Calculated properties

ScMoV4 (F-43m), on the lattice of ScMoCr4 / r2SCAN+rVV10 / density of states within about 0.2 eV of the Fermi level 1.650 states/eV per atom
Al₅P₃BiSb (R3m, No. 160) / LDA / density of states within about 0.2 eV of the Fermi level 0.077 states/eV per atom
InBN₂ (P4̄m2, No. 115) / PET-MAD-S 1.6 (machine-learned potential) / lowest optical phonon at the zone centre (negative if imaginary) 243.3 cm⁻¹ / mean lattice thermal conductivity at 300 K 30.59 W/(m K) / lattice thermal conductivity across the c axis at 300 K 32.01 W/(m K) / lattice thermal conductivity along the c axis at 300 K 27.77 W/(m K) / mean lattice thermal conductivity at 300 K with a single isotope of each element 30.78 W/(m K)
In₂SbAlAs₄ (R3m, No. 160) / rev-vdW-DF2 / calculated band gap 0.00 eV
LaYGaIn (F4̄3m, No. 216) / r2SCAN+D3(BJ) / formation energy -0.62 eV/atom
RbAu₃Si (R3m, No. 160), biaxial ε∥ = +1%, (112̄0) plane / HSE06 / lowest optical phonon at the zone centre (negative if imaginary) 43.26 cm⁻¹
Zr2TiAu (P4/mmm), +0.8% biaxial strain in the (100) plane / r²SCAN / density of states within about 0.2 eV of the Fermi level 0.854 states/eV per atom / energy relative to the unstrained cell 1.345 meV/atom / mean in-plane stress, positive in tension 1.474 GPa
Ba5SrSe2Te4 (C2/m) / r²SCAN / formation energy -2.18 eV/atom
ordered Hg₀.₅Zn₀.₅SiP₂ (I4̄, No. 82) / PBEsol / formation energy -0.21 eV/atom
SrAu₂Ge₂ (I4/mmm, No. 139) / PBEsol (remark: doubtful) / Drude plasma energy (along c) 4.334 eV
LiLa₂FeO₆ (R3̄, No. 148) / HSE06 (remark: not the ground state; doubtful: two programs disagree under PBEsol) / calculated band gap 2.65 eV
ordered In₀.₂Ga₀.₈As₀.₄Sb₀.₆ (Imm2, No. 44) / r²SCAN (remark: doubtful: the gap is so narrow that the bands may be crossed or inverted) / calculated smallest direct gap 0.112 eV
CuAgBi₂O₄ (C2/m, No. 12) / LDA / elastic Debye temperature 204.2 K
InGa₂BP₄ (R3m, No. 160), biaxial ε∥ = +0.5%, (0001) plane / GFN1-xTB (tight binding) / energy relative to the unstrained cell 0.482 meV/atom / mean in-plane stress, positive in tension 0.743 GPa
β-hafnium molybdate (C2/c, No. 15) / r²SCAN / lowest optical phonon at the zone centre (negative if imaginary) 68.79 cm⁻¹
InGaS₃ (Cmc2₁, No. 36), -2% strain applied along the [100] axis / r2SCAN+D3(BJ)-ATM / energy relative to the unstrained cell 3.000 meV/atom / uniaxial stress, positive in tension -2.175 GPa